[PBEsol ΔSCF on HSE06 geometries] SiO2 on Si(110), Si atom (bonded to 4 O at 1.61 to 1.63 Å; 4.9 Å from the defect's centre; 5.0 Å into the amorphous SiO2 from the interface) at a Si dangling bond (backed by three O) (charge 0; spin moment 1 μB; 4.3 Å into the amorphous SiO2 from the interface) in a stack (remark: atoms' shifts narrowly missed their lab check; one small model of the interface; the mean of any spin-split line; the frozen core made Si's shifts 12% too large in test molecules; includes this model's interface dipole): binding-energy shift of the Si 2p photoemission line from its mean position in the defect-free Si interior = 3.69 eV